{"formula": "cubic VPt2Ga", "sg": "Fm-3m", "xc": "LDA", "net moment [μB/atom]": 0.39}
{"formula": "cubic Gd3ScO", "sg": "Pm-3m", "case": "at 3 GPa", "xc": "SevenNet-0 (machine-learned potential)", "remark": "not the ground state", "lowest optical phonon at the zone centre (negative if imaginary) [cm⁻¹]": -129.0}